DFT results

r²SCAN predicts that RuLaK₂O₆ (space group Fm-3m, No. 225) has a volume of 15.3 Å³ per atom. HSE gives 4H-germanium (space group P6₃/mmc, No. 194) (ε = -2.4% along [11-20], all other strain components zero) a calculated smallest direct gap of 0.611 eV, an energy relative to the unstrained cell of 6.648 meV/atom and a uniaxial stress, positive in tension of -3.959 GPa. HISS predicts that MgRuGa (space group Pmmm) (+1.6% biaxial strain in the (100) plane) has a lowest optical phonon at the zone centre (negative if imaginary) of 150.1 cm⁻¹. LDA (VWN) predicts that rutile tin dioxide (space group P4₂/mnm, No. 136) (-4.5% [110] uniaxial strain) has a calculated smallest direct gap of 1.135 eV. As measured, unstrained SnO2 (P42/mnm) has a band gap of 3.6 eV (bulk). vdW-DF3-opt1 predicts that Al₂Ni₃Ca (space group P6/mmm, No. 191) (pressurized to 2 GPa) (remark: doubtful) has a density of states within about 0.2 eV of the Fermi level of 0.386 states/eV per atom. DFT-LDA predicts that SnInMg₂Sr (space group I4mm, No. 107) has a density of states within about 0.2 eV of the Fermi level of 0.255 states/eV per atom. HSE predicts that Zn₄Pt₃Pd (space group P4/mmm, No. 123) has a formation energy of -0.73 eV per atom. PET-MAD-S 1.6 (machine-learned potential) gives SnBa₄P (space group P4/mmm, No. 123) an elastic constant C44 of 4.98 GPa, a Poisson's ratio (Hill average) of 0.345, a longitudinal speed of sound in a polycrystal of 2.915 km/s, a transverse speed of sound in a polycrystal of 1.418 km/s and an elastic Debye temperature of 135.6 K.